Relaxed structures from a DFT study of EtOH adsorbed on AlN(0001), with OH on three in four of the top Al atoms and H2O on the rest

They can include metastable forms and reference structures, such as a clean host or a free molecule. Learned potentials proposed many of the starting structures, and made any amorphous part.

A slab (Al48C2H30N48O13), relaxed in r2SCAN+rVV10 with the first 57 atoms held:
141
Lattice="10.7517 0 0 -5.3759 9.3113 0 0 0 32" pbc="T T F"
H 1.787 0.009 5.001
H -0.886 1.552 5
H 1.787 3.095 5.001
H 7.163 3.113 5
H 4.49 4.656 5.001
H 1.786 6.216 5.001
H 7.163 6.199 5.001
H -0.886 7.76 5.001
H 1.787 9.302 5.001
N 7.169 0.002 6.023
N 4.48 1.552 6.023
N 9.854 1.552 6.022
N 1.793 3.105 6.023
N 7.169 3.102 6.023
N -0.896 4.656 6.023
N 4.478 4.656 6.023
N -3.583 6.209 6.023
N 1.793 6.206 6.023
N -0.898 7.76 6.023
N 4.48 7.759 6.023
N -3.583 9.31 6.023
Al 3.62 0.064 6.588
Al 0.896 1.552 6.617
Al 6.199 1.552 6.587
Al 3.621 3.04 6.587
Al -1.756 3.167 6.588
Al 0.823 4.655 6.587
Al 6.272 4.655 6.618
Al -1.755 6.144 6.587
Al 3.62 6.271 6.587
Al 0.896 7.76 6.617
Al 6.199 7.759 6.587
Al 3.621 9.248 6.588
N 3.584 0 8.482
N 8.96 0 8.482
N 0.896 1.552 8.482
N 6.272 1.552 8.482
N -1.792 3.104 8.482
N 3.584 3.104 8.482
N 0.896 4.656 8.482
N 6.272 4.656 8.482
N -1.792 6.207 8.482
N 3.584 6.207 8.482
N -4.48 7.759 8.482
N 0.896 7.759 8.482
Al 1.792 0 9.071
Al 7.168 0 9.071
Al -0.896 1.552 9.071
Al 4.48 1.552 9.071
Al 1.792 3.104 9.071
Al 7.168 3.104 9.071
Al -0.896 4.656 9.071
Al 4.48 4.656 9.071
Al -3.584 6.207 9.071
Al 1.792 6.207 9.071
Al -0.896 7.759 9.071
Al 4.48 7.759 9.071
N 1.782 0.004 10.945
N 9.848 1.554 10.943
N 7.164 3.107 10.948
N -3.578 6.2 10.942
N 4.482 1.558 10.957
N 1.796 3.106 10.959
N -0.883 4.651 10.953
N 4.48 4.655 10.961
N 1.788 6.211 10.964
N -0.895 7.764 10.952
N 4.48 7.751 10.951
N 1.79 9.308 10.956
Al 3.576 0.01 11.545
Al 6.274 7.747 11.549
Al 0.882 1.561 11.553
Al 6.275 1.557 11.569
Al -1.796 3.109 11.569
Al 3.586 3.104 11.595
Al 0.903 4.653 11.597
Al 6.275 4.657 11.574
Al -1.785 6.197 11.554
Al 3.583 6.206 11.585
Al 0.893 7.76 11.571
Al 3.591 9.306 11.558
N 3.551 0.008 13.424
N 0.86 1.551 13.415
N 8.949 3.115 13.441
N 6.285 4.667 13.444
N -1.768 6.198 13.424
N -4.465 7.743 13.423
N 3.59 9.294 13.433
N 6.283 1.548 13.456
N 3.593 3.096 13.494
N 0.918 4.651 13.498
N 3.578 6.209 13.475
N 0.874 7.775 13.464
Al 1.754 0.005 13.96
Al 7.183 0.001 14.004
Al -0.926 7.761 13.981
Al 4.485 1.526 14.079
Al 9.821 1.557 14.053
Al 1.781 3.063 14.091
Al 7.167 3.116 14.075
Al -0.893 4.642 14.089
Al 4.5 4.666 14.07
Al -3.56 6.208 14.058
Al 1.787 6.221 14.09
Al 4.501 7.755 14.07
O 1.528 0.09 15.793
O 4.53 1.121 15.792
O 9.553 1.458 15.786
O 1.65 2.67 15.794
O 6.956 3.183 15.819
O -1.007 4.566 15.832
O 4.65 4.757 15.823
O -3.352 6.402 15.811
O 1.696 6.535 15.82
O -1.195 7.85 15.803
O 4.699 7.888 15.818
O 1.985 9.064 15.831
H 1.502 1.082 16.03
H -2.084 7.389 16.009
H 1.932 8.045 16.023
H -4.705 8.924 16.033
H 8.22 0.124 16.144
H 5.471 4.32 16.119
H -1.169 8.821 16.07
H -2.946 5.609 16.194
H 4.946 7.048 16.226
H 5.213 1.558 16.312
H -0.858 2.225 16.263
H 7.726 2.942 16.342
H -0.35 5.063 16.329
H 2.006 3.247 16.496
H 2.035 5.952 16.523
H 3.528 4.621 16.904
O 2.699 4.569 17.475
H 4.878 3.175 18.362
H 3.417 2.187 18.462
C 3.086 4.289 18.82
C 3.939 3.038 18.902
H 3.623 5.151 19.236
H 2.163 4.168 19.391
H 4.179 2.803 19.941

A slab (Al48C2H30N48O13), relaxed in r2SCAN+rVV10 with the first 57 atoms held:
141
Lattice="10.7517 0 0 -5.3759 9.3113 0 0 0 32" pbc="T T F"
H 1.787 0.009 5.001
H -0.886 1.552 5
H 1.787 3.095 5.001
H 7.163 3.113 5
H 4.49 4.656 5.001
H 1.786 6.216 5.001
H 7.163 6.199 5.001
H -0.886 7.76 5.001
H 1.787 9.302 5.001
N 7.169 0.002 6.023
N 4.48 1.552 6.023
N 9.854 1.552 6.022
N 1.793 3.105 6.023
N 7.169 3.102 6.023
N -0.896 4.656 6.023
N 4.478 4.656 6.023
N -3.583 6.209 6.023
N 1.793 6.206 6.023
N -0.898 7.76 6.023
N 4.48 7.759 6.023
N -3.583 9.31 6.023
Al 3.62 0.064 6.588
Al 0.896 1.552 6.617
Al 6.199 1.552 6.587
Al 3.621 3.04 6.587
Al -1.756 3.167 6.588
Al 0.823 4.655 6.587
Al 6.272 4.655 6.618
Al -1.755 6.144 6.587
Al 3.62 6.271 6.587
Al 0.896 7.76 6.617
Al 6.199 7.759 6.587
Al 3.621 9.248 6.588
N 3.584 0 8.482
N 8.96 0 8.482
N 0.896 1.552 8.482
N 6.272 1.552 8.482
N -1.792 3.104 8.482
N 3.584 3.104 8.482
N 0.896 4.656 8.482
N 6.272 4.656 8.482
N -1.792 6.207 8.482
N 3.584 6.207 8.482
N -4.48 7.759 8.482
N 0.896 7.759 8.482
Al 1.792 0 9.071
Al 7.168 0 9.071
Al -0.896 1.552 9.071
Al 4.48 1.552 9.071
Al 1.792 3.104 9.071
Al 7.168 3.104 9.071
Al -0.896 4.656 9.071
Al 4.48 4.656 9.071
Al -3.584 6.207 9.071
Al 1.792 6.207 9.071
Al -0.896 7.759 9.071
Al 4.48 7.759 9.071
N 1.782 0.004 10.946
N 9.849 1.553 10.943
N 7.165 3.107 10.948
N -3.578 6.199 10.943
N 4.482 1.556 10.956
N 1.796 3.105 10.958
N -0.882 4.651 10.952
N 4.481 4.654 10.961
N 1.789 6.21 10.964
N -0.895 7.763 10.951
N 4.481 7.751 10.951
N 1.792 9.307 10.955
Al 3.576 0.009 11.546
Al 0.883 1.561 11.555
Al 6.275 1.556 11.567
Al -1.795 3.109 11.568
Al 3.586 3.103 11.593
Al 0.903 4.652 11.596
Al 6.276 4.656 11.574
Al -1.785 6.196 11.554
Al 3.584 6.205 11.585
Al 6.274 7.747 11.55
Al 0.893 7.76 11.569
Al 3.592 9.306 11.559
N 3.551 0.007 13.425
N 0.862 1.552 13.419
N 8.95 3.115 13.44
N 6.286 4.665 13.444
N -1.768 6.197 13.424
N -4.464 7.742 13.425
N 3.592 9.293 13.435
N 6.284 1.545 13.454
N 3.593 3.093 13.491
N 0.919 4.649 13.497
N 3.58 6.206 13.477
N 0.874 7.776 13.46
Al 1.755 0.004 13.961
Al 7.183 -0.001 14.005
Al -0.925 7.76 13.98
Al 4.487 1.525 14.078
Al 9.822 1.557 14.055
Al 1.784 3.065 14.095
Al 7.169 3.112 14.073
Al -0.891 4.641 14.088
Al 4.502 4.661 14.069
Al -3.559 6.207 14.06
Al 1.787 6.221 14.085
Al 4.501 7.753 14.071
O 1.528 0.089 15.794
O 4.535 1.12 15.791
O 9.555 1.469 15.788
O 1.662 2.673 15.8
O 6.961 3.17 15.817
O -1.001 4.565 15.832
O 4.652 4.721 15.823
O -3.356 6.4 15.813
O 1.692 6.532 15.815
O -1.192 7.852 15.803
O 4.695 7.888 15.82
O 1.981 9.047 15.83
H 1.506 1.079 16.035
H -2.08 7.394 16.012
H 1.92 8.02 16.012
H -4.705 8.928 16.036
H 8.216 0.095 16.148
H 5.47 4.278 16.118
H -1.162 8.824 16.069
H -2.947 5.609 16.198
H 4.95 7.05 16.23
H 5.219 1.561 16.306
H -0.863 2.245 16.255
H 7.723 2.897 16.335
H -0.342 5.064 16.323
H 2.003 3.228 16.521
H 2.051 5.932 16.502
H 3.537 4.63 16.903
O 2.708 4.641 17.478
H 4.95 5.897 18.435
H 3.542 6.961 18.558
C 3.093 4.865 18.835
C 4.011 6.064 18.969
H 3.577 3.964 19.23
H 2.169 5.017 19.398
H 4.249 6.249 20.018

A slab (Al48C2H30N48O13), relaxed in r2SCAN+rVV10 with the first 57 atoms held:
141
Lattice="10.7517 0 0 -5.3759 9.3113 0 0 0 32" pbc="T T F"
H 1.787 0.009 5.001
H -0.886 1.552 5
H 1.787 3.095 5.001
H 7.163 3.113 5
H 4.49 4.656 5.001
H 1.786 6.216 5.001
H 7.163 6.199 5.001
H -0.886 7.76 5.001
H 1.787 9.302 5.001
N 7.169 0.002 6.023
N 4.48 1.552 6.023
N 9.854 1.552 6.022
N 1.793 3.105 6.023
N 7.169 3.102 6.023
N -0.896 4.656 6.023
N 4.478 4.656 6.023
N -3.583 6.209 6.023
N 1.793 6.206 6.023
N -0.898 7.76 6.023
N 4.48 7.759 6.023
N -3.583 9.31 6.023
Al 3.62 0.064 6.588
Al 0.896 1.552 6.617
Al 6.199 1.552 6.587
Al 3.621 3.04 6.587
Al -1.756 3.167 6.588
Al 0.823 4.655 6.587
Al 6.272 4.655 6.618
Al -1.755 6.144 6.587
Al 3.62 6.271 6.587
Al 0.896 7.76 6.617
Al 6.199 7.759 6.587
Al 3.621 9.248 6.588
N 3.584 0 8.482
N 8.96 0 8.482
N 0.896 1.552 8.482
N 6.272 1.552 8.482
N -1.792 3.104 8.482
N 3.584 3.104 8.482
N 0.896 4.656 8.482
N 6.272 4.656 8.482
N -1.792 6.207 8.482
N 3.584 6.207 8.482
N -4.48 7.759 8.482
N 0.896 7.759 8.482
Al 1.792 0 9.071
Al 7.168 0 9.071
Al -0.896 1.552 9.071
Al 4.48 1.552 9.071
Al 1.792 3.104 9.071
Al 7.168 3.104 9.071
Al -0.896 4.656 9.071
Al 4.48 4.656 9.071
Al -3.584 6.207 9.071
Al 1.792 6.207 9.071
Al -0.896 7.759 9.071
Al 4.48 7.759 9.071
N 1.782 0.005 10.945
N 9.849 1.554 10.944
N 7.164 3.107 10.949
N -3.578 6.199 10.943
N 4.482 1.558 10.957
N 1.797 3.105 10.958
N -0.883 4.651 10.952
N 4.48 4.655 10.961
N 1.789 6.211 10.964
N -0.896 7.764 10.951
N 4.48 7.751 10.951
N 1.791 9.308 10.954
Al 3.576 0.01 11.545
Al 6.274 7.748 11.549
Al 0.882 1.562 11.555
Al 6.275 1.556 11.568
Al -1.796 3.109 11.569
Al 3.586 3.104 11.595
Al 0.903 4.652 11.596
Al 6.274 4.657 11.575
Al -1.785 6.196 11.554
Al 3.583 6.205 11.585
Al 0.893 7.761 11.568
Al 3.592 9.306 11.558
N 3.551 0.008 13.424
N 0.861 1.554 13.419
N 8.949 3.115 13.441
N 6.284 4.667 13.446
N -1.768 6.198 13.424
N -4.464 7.744 13.422
N 3.591 9.294 13.434
N 6.285 1.547 13.456
N 3.594 3.096 13.495
N 0.918 4.649 13.496
N 3.579 6.208 13.476
N 0.873 7.778 13.458
Al 1.756 0.005 13.959
Al 7.183 0 14.005
Al -0.926 7.761 13.98
Al 4.487 1.526 14.079
Al 9.821 1.557 14.055
Al 1.784 3.066 14.097
Al 7.167 3.115 14.075
Al -0.892 4.642 14.09
Al 4.5 4.665 14.075
Al -3.559 6.208 14.057
Al 1.784 6.223 14.081
Al 4.502 7.755 14.069
O 1.527 0.087 15.792
O 4.535 1.12 15.791
O 9.551 1.456 15.787
O 1.661 2.673 15.802
O 6.954 3.182 15.818
O -1.002 4.56 15.832
O 4.644 4.744 15.831
O -3.362 6.404 15.811
O 1.682 6.535 15.809
O -1.198 7.848 15.803
O 4.706 7.88 15.819
O 1.986 9.049 15.83
H 1.504 1.076 16.034
H -2.085 7.387 16.01
H 1.926 8.024 16.016
H -4.708 8.922 16.029
H 8.221 0.102 16.146
H 5.454 4.291 16.131
H -1.171 8.818 16.071
H -2.973 5.608 16.203
H 4.992 7.04 16.204
H 5.214 1.563 16.311
H -0.868 2.227 16.264
H 7.714 2.918 16.343
H -0.345 5.056 16.328
H 2.006 3.222 16.525
H 2.026 5.923 16.492
H 3.518 4.665 16.907
O 2.689 4.639 17.479
H 3.874 6.916 18.361
C 3.038 4.975 18.823
H 2.161 6.945 18.797
C 3.122 6.476 19.019
H 3.99 4.497 19.08
H 2.268 4.545 19.467
H 3.389 6.715 20.051

A slab (Al48C2H30N48O13), relaxed in r2SCAN+rVV10 with the first 57 atoms held:
141
Lattice="10.7517 0 0 -5.3759 9.3113 0 0 0 32" pbc="T T F"
H 1.787 0.009 5.001
H -0.886 1.552 5
H 1.787 3.095 5.001
H 7.163 3.113 5
H 4.49 4.656 5.001
H 1.786 6.216 5.001
H 7.163 6.199 5.001
H -0.886 7.76 5.001
H 1.787 9.302 5.001
N 7.169 0.002 6.023
N 4.48 1.552 6.023
N 9.854 1.552 6.022
N 1.793 3.105 6.023
N 7.169 3.102 6.023
N -0.896 4.656 6.023
N 4.478 4.656 6.023
N -3.583 6.209 6.023
N 1.793 6.206 6.023
N -0.898 7.76 6.023
N 4.48 7.759 6.023
N -3.583 9.31 6.023
Al 3.62 0.064 6.588
Al 0.896 1.552 6.617
Al 6.199 1.552 6.587
Al 3.621 3.04 6.587
Al -1.756 3.167 6.588
Al 0.823 4.655 6.587
Al 6.272 4.655 6.618
Al -1.755 6.144 6.587
Al 3.62 6.271 6.587
Al 0.896 7.76 6.617
Al 6.199 7.759 6.587
Al 3.621 9.248 6.588
N 3.584 0 8.482
N 8.96 0 8.482
N 0.896 1.552 8.482
N 6.272 1.552 8.482
N -1.792 3.104 8.482
N 3.584 3.104 8.482
N 0.896 4.656 8.482
N 6.272 4.656 8.482
N -1.792 6.207 8.482
N 3.584 6.207 8.482
N -4.48 7.759 8.482
N 0.896 7.759 8.482
Al 1.792 0 9.071
Al 7.168 0 9.071
Al -0.896 1.552 9.071
Al 4.48 1.552 9.071
Al 1.792 3.104 9.071
Al 7.168 3.104 9.071
Al -0.896 4.656 9.071
Al 4.48 4.656 9.071
Al -3.584 6.207 9.071
Al 1.792 6.207 9.071
Al -0.896 7.759 9.071
Al 4.48 7.759 9.071
N 9.851 1.553 10.942
N 7.162 3.106 10.947
N 4.478 4.657 10.948
N 7.17 6.196 10.945
N 4.487 7.757 10.946
N 1.794 0.007 10.958
N 4.483 1.552 10.96
N 1.792 3.104 10.953
N -0.882 4.652 10.951
N 1.786 6.213 10.961
N -0.9 7.766 10.961
N 1.79 9.302 10.958
Al 3.585 0.011 11.582
Al 0.883 1.562 11.561
Al 6.277 1.554 11.568
Al -1.796 3.11 11.559
Al 3.585 3.107 11.575
Al 0.905 4.653 11.593
Al 6.264 4.653 11.571
Al -1.787 6.194 11.558
Al 3.585 6.211 11.565
Al -4.472 7.75 11.55
Al 0.887 7.757 11.58
Al 3.593 9.306 11.553
N 0.86 1.555 13.429
N 8.945 3.114 13.425
N 6.255 4.653 13.446
N -1.78 6.184 13.426
N 3.585 6.225 13.438
N -4.452 7.745 13.425
N 3.594 9.295 13.428
N 3.574 0.018 13.499
N 6.294 1.542 13.454
N 3.591 3.107 13.451
N 0.926 4.651 13.491
N 0.865 7.766 13.481
Al 1.759 0.008 13.986
Al 9.816 1.56 14.048
Al 7.175 6.184 14.038
Al -0.931 7.737 14.037
Al 1.811 9.304 13.997
Al 4.498 1.575 14.087
Al 1.802 3.068 14.085
Al 7.17 3.119 14.061
Al -0.885 4.629 14.082
Al 4.466 4.675 14.069
Al 1.807 6.22 14.075
Al 4.505 7.756 14.052
O 1.484 0.04 15.81
O 9.564 1.494 15.786
O 4.684 1.646 15.84
O 1.849 2.658 15.802
O 6.995 3.211 15.817
O -0.904 4.408 15.813
O 4.333 4.872 15.809
O -3.43 6.238 15.802
O 1.874 6.493 15.824
O -1.198 7.505 15.812
O 4.703 7.899 15.807
O 1.986 9.06 15.827
H -2.051 6.951 15.965
H 1.998 8.043 16.019
H -4.768 8.858 16.017
H 1.46 1.01 16.069
H 5.519 2.107 16.056
H 8.196 0.162 16.151
H -0.929 2.33 16.204
H 7.393 5.35 16.181
H 2.607 6.017 16.243
H 4.914 7.044 16.209
H 2.657 2.918 16.259
H 7.753 2.877 16.307
H 4.946 4.359 16.345
H -0.254 4.896 16.327
H -1.076 8.166 16.616
H 4.575 0.621 17.023
O -0.886 9.149 17.646
H -3.141 7.669 18.004
H 2.716 0.793 18.134
C 3.418 0.074 18.569
C -2.657 8.085 18.889
H -1.942 7.354 19.273
H 3.84 0.52 19.475
H -3.421 8.246 19.651

A slab (Al48C2H30N48O13), relaxed in r2SCAN+rVV10 with the first 57 atoms held:
141
Lattice="10.7517 0 0 -5.3759 9.3113 0 0 0 32" pbc="T T F"
H 1.787 0.009 5.001
H -0.886 1.552 5
H 1.787 3.095 5.001
H 7.163 3.113 5
H 4.49 4.656 5.001
H 1.786 6.216 5.001
H 7.163 6.199 5.001
H -0.886 7.76 5.001
H 1.787 9.302 5.001
N 7.169 0.002 6.023
N 4.48 1.552 6.023
N 9.854 1.552 6.022
N 1.793 3.105 6.023
N 7.169 3.102 6.023
N -0.896 4.656 6.023
N 4.478 4.656 6.023
N -3.583 6.209 6.023
N 1.793 6.206 6.023
N -0.898 7.76 6.023
N 4.48 7.759 6.023
N -3.583 9.31 6.023
Al 3.62 0.064 6.588
Al 0.896 1.552 6.617
Al 6.199 1.552 6.587
Al 3.621 3.04 6.587
Al -1.756 3.167 6.588
Al 0.823 4.655 6.587
Al 6.272 4.655 6.618
Al -1.755 6.144 6.587
Al 3.62 6.271 6.587
Al 0.896 7.76 6.617
Al 6.199 7.759 6.587
Al 3.621 9.248 6.588
N 3.584 0 8.482
N 8.96 0 8.482
N 0.896 1.552 8.482
N 6.272 1.552 8.482
N -1.792 3.104 8.482
N 3.584 3.104 8.482
N 0.896 4.656 8.482
N 6.272 4.656 8.482
N -1.792 6.207 8.482
N 3.584 6.207 8.482
N -4.48 7.759 8.482
N 0.896 7.759 8.482
Al 1.792 0 9.071
Al 7.168 0 9.071
Al -0.896 1.552 9.071
Al 4.48 1.552 9.071
Al 1.792 3.104 9.071
Al 7.168 3.104 9.071
Al -0.896 4.656 9.071
Al 4.48 4.656 9.071
Al -3.584 6.207 9.071
Al 1.792 6.207 9.071
Al -0.896 7.759 9.071
Al 4.48 7.759 9.071
N 1.784 0.011 10.949
N 9.847 1.557 10.945
N -3.579 6.199 10.943
N 4.486 7.755 10.944
N 4.487 1.554 10.958
N 1.798 3.104 10.959
N 7.159 3.107 10.952
N -0.884 4.649 10.953
N 4.48 4.653 10.952
N 1.787 6.212 10.96
N -0.897 7.762 10.955
N 1.789 9.306 10.96
Al -4.473 7.751 11.546
Al 3.578 0.011 11.551
Al 0.88 1.566 11.561
Al 6.276 1.556 11.581
Al 3.591 3.102 11.591
Al 8.948 3.111 11.574
Al 0.903 4.652 11.592
Al 6.268 4.659 11.578
Al -1.787 6.192 11.556
Al 3.587 6.206 11.564
Al 0.891 7.757 11.573
Al 3.592 9.306 11.552
N 3.556 0.007 13.433
N 0.854 1.564 13.433
N 8.929 3.119 13.445
N 6.264 4.678 13.447
N -1.773 6.187 13.428
N 3.588 6.218 13.436
N -4.453 7.752 13.419
N 3.593 9.29 13.424
N 6.289 1.537 13.478
N 3.605 3.089 13.482
N 0.925 4.651 13.49
N 0.869 7.763 13.477
Al 1.758 0.015 13.965
Al -0.936 7.752 13.982
Al 4.509 7.753 14.043
Al 1.813 9.299 14.005
Al 4.49 1.527 14.099
Al 9.804 1.562 14.051
Al 1.8 3.073 14.09
Al 7.144 3.13 14.103
Al -0.887 4.633 14.091
Al 4.48 4.671 14.082
Al -3.567 6.204 14.051
Al 1.81 6.214 14.059
O 1.51 0.077 15.799
O 4.47 1.097 15.807
O 9.504 1.454 15.779
O 1.785 2.726 15.816
O 6.828 3.355 15.797
O -0.92 4.503 15.827
O 4.337 4.834 15.827
O -3.383 6.37 15.81
O 1.915 6.484 15.819
O -1.227 7.778 15.802
O 4.704 7.905 15.798
O 2.05 8.993 15.832
H -2.095 7.254 16.005
H 2.063 7.938 15.976
H -4.734 8.913 16.022
H 8.305 0.083 16.068
H 1.504 1.045 16.069
H -1.254 8.729 16.104
H -1.182 2.318 16.212
H 7.556 5.516 16.228
H 2.671 6.017 16.211
H 4.959 7.067 16.209
H 2.507 3.101 16.33
H 5.083 4.395 16.264
H -0.168 4.839 16.32
H 4.935 1.622 16.465
H 6.966 2.693 16.493
H 6.699 0.658 17.367
O 6.654 1.494 17.851
H 8.446 3.481 18.129
H 8.61 1.015 18.362
C 7.748 1.545 18.782
C 8.095 2.992 19.04
H 7.22 3.532 19.407
H 7.453 1.042 19.71
H 8.881 3.062 19.794
